Simulation summary

Crystal; Space group; Method; Surface energy [J/m2]
NaAgIn2Se4 (10-1); P2/m; r²SCAN+rVV10; 0.42